Simulation summary

| Compound | Space group | System | Theory | Remark | Result |
|---|---|---|---|---|---|
| C vacancy near the interface of a SiO2 layer on 4H-SiC(11-20) | - | 2.3 Å into the 4H-SiC from interface 1, at a site bonded to 4 Si, Fermi level at the VBM of 4H-SiC, against graphite | HISS | one site in one model; involves a charge that breaks a bond of the interface's own; not checked against measurements | E_f (q = -1) 6.03 eV; E_f (q = -2) 9.61 eV |
| bare wurtzite ZnO(10-10) | - | N atom (in C4H13N2Si; bonded to 2 C and Si, and to Zn of the surface) of the adsorbed product of the step SiH(NMe2)3 → SiH(NMe2)2* + NMe2*, coverage 0.75 per nm² | r²SCAN ΔSCF on r²SCAN+rVV10 geometries | its lab check passed, but had no case like this; the product may have lower forms | N 1s binding energy (referenced to the vacuum level of the adsorbate-free surface, calibrated to one measured line) 405.03 eV |
| aqueous-phase [Co(C7H5O2)(H2O)5]+ | - | octahedral, quartet, ligand bound by 1 carboxyl O; ligand, in any protonation state: benzoate | B3LYP-D4/C-PCM with no outer waters | - | Co-O(carboxy) bond length 2.058 Å; shortest Co–OH2 bond length 2.118 Å; d_max(Co–OH2) 2.159 Å |
| ordered Ga0.125Al0.875N | Cm, #8 | substitutional Pb impurity at the Ga site, ordered alloy, chemical potentials referenced to the elemental phases | r²SCAN with HSE06 band edges | not checked against measurements | defect formation energy E^f for a mid-gap Fermi level 4.52 eV; ground-state defect charge for E_F − E_V = E_g/2 1 e |
| N interfacial diffusion along the coincidence boundary between Rh(111) and 3C-SiC(111) terminated by Si | - | 4:3 lattice match, 30° rotation, strains of 0.7% and 0.7% in SiC | GGA-PBEsol | the same calculation in r2SCAN missed its lab check; an idealized interface | [-101] diffusion activation energy, migration plus any defect formation 1.66 eV; [1-21] diffusion activation energy, migration plus any defect formation 1.66 eV; minimum activation energy over directions, referenced to bulk diffusion 0.26 eV; activation energy of the triple product sδD_gb minus that of bulk diffusion (easiest direction) -0.57 eV |
| an extra Co atom in organosilicate glass (SiCOH) with CH2 as a quarter of its bridges | - | charge -1, mean over cells' lowest sites | r²SCAN | this method missed its lab check; the glass is a bond-switching model | distance from Co to its nearest neighbor 1.60 Å |
| reaction of HF with Si(OH)2F–OSi(OH)3 (model compound for SiO2) that cleaves the Si–O linkage in aqueous solution | - | 4 extra explicit H2O, [etchant] = 1 M, associative pathway | ωB97M-V/C-PCM//B3LYP-D4 | this method missed its lab check | effective activation Gibbs energy at 25 °C (maximum rise above the lowest preceding minimum, reactants included) 50.3 kJ mol⁻¹; log₁₀(k_TST/s⁻¹) per bond (25 °C, [etchant] = 1 M) 4.0 |
| 4H-CSi | - | complex of a substitutional Ge impurity at the Si site and a substitutional F impurity at the C site, 4H polytype, charge 0, spin 1/2, on the hexagonal site of Si and the quasi-cubic site of C, about C1 symmetry, nucleus: C with 4 Si at 1.83 to 1.88 Å, 1.83 Å from the atom with the most spin | HSE | - | ¹³C Fermi contact term a 25.0 MHz; axial component b of the carbon-13 hyperfine tensor (A∥ = a + 2b) 2.54 MHz; integrated spin magnetization in the atom's Voronoi volume 0.033 electrons; integrated s spin density inside the atomic PAW sphere 0.003 electrons; local p-channel spin population (PAW-sphere projection) 0.005 electrons |
| sapphire (Al2O3) | - | substitutional Pt impurity at the Al site, q = -3, Pt relaxed off-site, no electron–phonon scattering, defect density 1e20 cm⁻³, T = 300 K, relaxation time approximation | PBEsol (partly with r²SCAN force constants) + T-matrix and Boltzmann transport | the same calculation in r2SCAN missed its lab check on dopants that give free carriers; the defect's scattering is probably a little low; may not be converged in the phonon mesh | 50% accumulation frequency of the lattice thermal conductivity 5.2 THz; cutoff phonon mean free path for 50% accumulation of κ_lat 19 nm |
| diamond(100)(2×1) + 15.8 Cl/nm², adsorbed on the bare symmetric-dimer surface | - | reaction Cl(g) → Cl(surface), 1.01 nm² surface cell | RPBE//r²SCAN+rVV10 | r2SCAN+rVV10 missed its lab check on metals; a rebuilt layer, which a real surface needn't reach; r2SCAN+rVV10's magnetism here may be an artefact | mean reaction energy between zero coverage and this coverage -1.92 eV |
| dissociation of adsorbed SiH2I2 into SiHI2* and H* on the Ru/Si-terminated (110) surface of CsCl-type RuSi at a Cl precoverage of 7.2 nm⁻² | - | surface cell area 0.97 nm² | harmonic transition-state theory on RPBE//rev-vdW-DF2 | the layer rearranges into a higher form than its reference, and a lower one may exist; an adsorbed state may be short-lived; the surface itself rearranges; the reactant is unbound in this method, so this means little | decadic logarithm of the forward rate coefficient in s⁻¹ at 200 °C -1.8; decadic logarithm of the forward rate coefficient in s⁻¹ at 300 °C 0.8; decadic logarithm of the forward rate coefficient in s⁻¹ at 400 °C 2.5 |
| non-crystalline In–Ga–Zn oxide with [In]:[Ga]:[Zn] = 3:2:1 | - | O atom (bonded to 2 In and 1 Ga; 2.62 Å from the defect) at interstitial H (charge -1; as a hydroxyl; nearest metals Ga at 2.3 Å, In at 2.5 Å, Ga at 2.5 Å, In at 2.6 Å and In at 2.9 Å) | LAK on r²SCAN geometries | such values missed their lab check; a learned potential made the glass; metals trap two of the electrons, and in HSE06 such forms are almost never as stable as charge +1; includes a lasting rearrangement of the glass | C_Q(¹⁷O) 4.42 MHz |
| zinc-blende SiGe | F-43m | Cr on Si's site, an ordered alloy, charge 0, spin 1, about Td symmetry, nucleus: Ge with 3 Si at 2.39 Å and 1 Cr at 2.48 Å, 2.48 Å from the atom with the most spin, mean of 4 alike | HSE | may be spin-contaminated; the isotropic part lacks core polarization | isotropic hyperfine coupling A_iso of the ⁷³Ge nucleus 38.4 MHz; b(⁷³Ge) (hyperfine tensor with A∥ = a + 2b) 5.64 MHz |
| HCOOH(ads) → HCOO(ads) + H(ads) on Ru(0001) with 1.3 nm⁻² of preadsorbed hexafluoroacetylacetonate | - | 1.59 nm² cell, hfac: hexafluoroacetylacetonate | RPBE//rev-vdW-DF2 | the clean surface's cell may differ in width | transition-state destabilisation relative to the clean surface, both energies referenced to the gas (positive = less stable) 0.05 eV |
| α-cristobalite SiO2(101) surface with 4.9 single silanol groups per nm² | - | band of the O-H stretch of weakly hydrogen-bonded OH bonded to Si (the higher in wavenumber of 2 such; 3 modes per cell) at the reacting site before the step O-H* + HfCl4 → O-HfCl3* + HCl, cell area 1.6 nm² | rev-vdW-DF2 | not checked against measurements | I_IR per cell (E ⊥ surface) 8.3 km/mol |
| bare Al(111) slab | - | C atom (bonded to 2 H, N and C; one of 4 alike) of intact adsorbed Hf(NEtMe)4, adsorbed at an areal density of 0.69/nm² | PBEsol ΔSCF on r²SCAN+rVV10 geometries | not checked against measurements | core-level C 1s binding-energy shift (relative to C bonded to 2 H, N and C in gaseous Hf(NEtMe)4, after adding the adsorbate-free surface's work function) -0.71 eV |
| amorphous HfO2 on amorphous InGaZn4O7 | - | Ga atom (bonded to 3 O at 1.76 to 1.80 Å; 1.8 Å from the defect's centre; 2.7 Å into the amorphous InGaZn4O7 from the interface) at an O vacancy (charge +2; 2.0 Å into the amorphous InGaZn4O7 from the interface) in a stack | PBEsol ΔSCF on HSE06 geometries | atoms' shifts narrowly missed their lab check; one small model of the interface; includes a wider rearrangement of the stack; atoms move off their sites | Ga 2p binding energy shift with respect to the same atom without the defect 0.80 eV; initial-state term of ΔE_B(Ga 2p) relative to the same atom in the defect-free model 0.89 eV; contribution of final-state screening to the gallium 2p XPS shift compared with the same atom without the defect -0.09 eV |
| AbC CaB-derived PtSSe/HfS2 bilayer with the upper PtSSe layer translated by 5/12 of the long diagonal, Se-Pt-S from the bottom | - | bottom-up stacking notation with anions in capitals, lattice-matched by strain, the AbC AbC registry lies at 1/3 | r²SCAN+rVV10 | not checked against measurements | bilayer energy minus that of the AbC AbC stacking sequence 10.61 meV per unit cell; interlayer gap Δz between the interfacial atomic planes 3.147 Å; electrostatic potential step Δφ across the slab (vacuum above minus below) -722.5 mV |
| ZB InP | - | substitutional B impurity at the P site, charge state 0, 2 unpaired spins | r²SCAN | rough, as its electronic state depends on the k-points; sensitive to a small gap between the defect's levels | radial force constant of the shortest B–In pair 7.7 eV/Å²; radial force constant k_r between B and each of the 2nd to 4th closest neighbouring In atoms 3.0 eV/Å² |
| ordered Mg0.125Zn0.875Se | F-43m, #216 | Au at an interstitial site, chemically ordered alloy | r²SCAN with HSE06 band edges | a lower state may be missing | max. stable charge state q 1 e |
| cassiterite (O2Sn) | - | complex of a Sn vacancy and a substitutional Sb impurity at the Sn site, charge -2, spin 1/2, about C1 symmetry, nucleus: Sn with 6 O at 1.93 to 2.12 Å, 2.09 Å from the atom with the most spin | r²SCAN on HSE06 geometries | not fully relaxed | integrated spin magnetization in the atom's Voronoi volume -0.006 electrons |
| cubic SrTiO3 (Pm-3m) with F on 2.08% of the O sites (1.0×10²¹ cm⁻³) | - | periodic array of neutral dopants, at the undoped r2SCAN lattice, no spin-orbit coupling | TASK on r²SCAN geometries | the same calculation in HSE06 missed its lab check; forms that distort the whole host were lower | Fermi level relative to the valence band maximum 2.994 eV; electron conductivity effective mass 0.781 m0; bare plasma energy 1.36 eV |
| N vacancy near the interface of SiO2 on polar GaN surfaces | - | at a depth of 1.3 Å in GaN, measured from interface 1 between its Ga face (0001) and SiO2 | TASK | one site in one model; the defect moves or rebonds away from this site; includes a wider rearrangement of the stack; an unsure charge correction; the same calculation in HSE06 missed its lab check | (+3/+1) charge transition level above the VBM of GaN 1.77 eV |
| bare Rh(111) slab | - | surface Rh atom (bonded to 9 Rh, and to Cl of the adsorbate; 0.1 Å above the adsorbate-free surface's top heavy atom; one of 2 alike) beside intact adsorbed GaCl3, adsorbed at an areal density of 1.01/nm² | r²SCAN on r²SCAN+rVV10 geometries | at best metastable, as a reacted form is lower | ground-state QTAIM charge of Rh 0.09 e; final-state Bader charge of Rh, including the core-hole charge -0.04 e |
| non-crystalline In–Ga–Zn oxide with [In]:[Ga]:[Zn] = 2:1:3 | - | Zn atom (bonded to 4 O; to 5 O without the defect; 2.50 Å from the defect) at an O vacancy holding one H (charge -1; as H on metal; the missing O was bonded to 1 Ga and 3 Zn; nearest metals Ga at 1.8 Å, Zn at 1.9 Å, Zn at 2.5 Å, Zn at 2.9 Å and Zn at 3.3 Å) | r²SCAN | not checked against measurements; a learned potential made the glass; it may ionize in a larger cell; metals trap two of the electrons, and in HSE06 such forms are almost never as stable as charge +1; without the cell's charged background, about 0.2 eV higher per unit of positive charge; with the core hole its sign may differ | initial-state Zn 1s binding energy relative to the average for zinc in the defect-free film 0.15 eV; initial-state ΔBE(Zn 1s) vs. the same atom without the defect 0.39 eV |
| polar orthorhombic (Pca21) HfO2 with La on 6.25% of the cation sites and V on 6.25% of the cation sites | - | stress-free, one quasi-random Hf28La2V2O64 cell, single domain, axis 1 the long one and 3 along the polarization as counted from fluorite | r²SCAN+rVV10 | not checked against measurements | stiffness tensor element c44 76 GPa; stiffness tensor element c55 62 GPa; stiffness tensor element c66 87 GPa |
| gas-phase dissociation V(SiMe3)Cl3⁻ → V(SiMe3)Cl2 + Cl⁻ | - | - | ωB97M-V//ωB97X-D3(BJ) | not checked against measurements | D(0 K) 3.19 eV |
| SiCl4* dissociation into SiCl3* and Cl* on the Si-terminated (112) surface of tetragonal WSi2 with 2.4 preadsorbed O atoms per nm² | - | surface cell area 1.24 nm² | optB88-vdW//rev-vdW-DF2 | the same calculation in rev-vdW-DF2 missed its lab check on clean surfaces' barriers; the surface itself rearranges; the layer has a lower arrangement that the search missed; counts from the reactant's rearranged layer; the top may be too high, as its layer is in a higher form than the reactant's | reverse barrier height, E_b,rev, from products at infinite separation on the surface 2.72 eV |
| a single Bi adatom on bare TaC(100) | - | - | rev-vdW-DF2 | the same calculation in r2SCAN+rVV10 missed its lab check on barriers | activation energy for adatom hopping along the easiest direction 0.806 eV |
| monoclinic Ga2O3 | - | substitutional Be impurity at the Ga site, charge +1, spin 1, on the Ga site with 4 O at a mean 1.84 Å, about C1 symmetry, nucleus: Ga with 6 O at 1.92 to 2.15 Å, 2.15 Å from the atom with the most spin, mean of 2 alike | DD-PBE0 on HSE06 geometries | a lower, rearranged state exists; the isotropic part lacks core polarization | A_iso(⁶⁹Ga) -18.7 MHz; Ga-69 dipolar hyperfine constant A_dip (A∥ = A_iso + 2A_dip) -0.24 MHz |
| Si2H6* → 2 SiH3* on Si-terminated NbSi2(10-12) with 7.8 CH3O/nm² preadsorbed | - | surface cell area 1.53 nm² | harmonic transition-state theory on optB88-vdW//rev-vdW-DF2 | the same calculation in rev-vdW-DF2 missed its lab check on clean surfaces' barriers; the surface itself rearranges; the layer rearranges into a higher form than its reference, and a lower one may exist; the barrier may be too low, as DFT didn't follow the whole path | log₁₀(k_−1/s⁻¹), reverse step, per site with θ = 1 for each reacting adsorbate, T = 300 °C -4.5 |
| amorphous In-Ga-Zn oxide (In:Ga:Zn = 1:4:1) | - | O atom (bonded to 2 Ga and 1 Zn; 3.99 Å from the defect) at an O vacancy holding one H (charge -1; as H on metal; the missing O was bonded to 1 In and 2 Ga; nearest metals Ga at 1.8 Å, Ga at 2.0 Å, In at 2.5 Å, Zn at 3.3 Å and Ga at 3.4 Å) | r²SCAN | not checked against measurements; a learned potential made the glass; it may ionize in a larger cell; metals trap two of the electrons, and in HSE06 such forms are almost never as stable as charge +1; without the cell's charged background, about 0.2 eV higher per unit of positive charge; with the core hole its sign may differ | initial-state O 1s binding energy relative to the average for oxygen in the defect-free film 0.11 eV; initial-state ΔBE(O 1s) vs. the same atom without the defect 0.07 eV |